With r2SCAN meta-GGA, we obtain for tetragonal Mn1 O6 Sn1 Sr2 in P4/mmm, no. 123 (remark: not the ground state) a magnetic moment of 0.31 μB per atom.